Calculated properties

When the (100) facet of Mg2SmH7 (space group P4_12_12, #92) (terminated by H (out of MgH2) over MgH (out of MgH2), 2 H, H, H, Sm2Mg2H2, H, H, 2 H, MgH2, MgH2 and 2 H, from the bulk band edges) is calculated with DFT-HSE06 (remark: 4f levels left out), the conduction band minimum below the vacuum level is 2.48 eV.
We ran DD-RSH-CAM on N on O's site in Sr2DyNbO6 (space group P21/c) (site 4e at 0.35 0.23 0.05) (remark: 4f levels left out) and found that its (+3/+2) level relative to the valence band maximum is 2.23 eV and its (+3/+2) level's depth below the conduction band minimum is 3.93 eV.
We ran DFT-r2SCAN on the (010) surface of LaNiGa (space group P21/c) (ending in Ni over LaGa) and found that its average surface stress (f$_{xx}$ + f$_{yy}$)/2 (positive in tension) is 0.3 N/m.
When an isolated Al impurity in Mg$_2$Pt (space group I4/mcm) is calculated with DFT-r2SCAN (remark: it replaces Mg; with a chemical potential of -0.34 eV for the replaced atom), the ΔH$_{sol}$ (elemental solute reference) is -0.46 eV.
When H at an interstitial site (H$_{\mathrm{i}}$) in HfZrO$_4$ (space group P2$_1$) (optimal growth conditions for forming the defect) is calculated with r2SCAN with HSE06 band edges (remark: further charges may be stable), the defect formation energy E^f for a mid-gap Fermi level is 0.98 eV.
We ran DFT-HSE06 on substitutional Al on the Sn site (AlSn) in Sn(SO$_3$)$_2$ (space group P2$_1$/c) (remark: further charges may be stable) and found that its (0/−1) level relative to the valence band maximum is 1.09 eV and its (0/−1) level's depth below the conduction band minimum is 3.29 eV.
When substitutional Sn on the Ga site (SnGa) in InGaZnO$_4$ (space group P2/m) (chemically ordered alloy) is calculated with DFT-HSE06, the net spin moment at charge +1 is 0 Bohr magnetons.
We ran DD-RSH-CAM on a Se-site vacancy (VSe) in MgHgSe$_2$ (space group Cm) (on the 2a site, fractional coordinates 0.31, 0, 0.44) (remark: further charges may be stable) and found that its (+2/0) level relative to the valence band maximum is 1.48 eV and its (+2/0) level's depth below the conduction band minimum is 0.51 eV.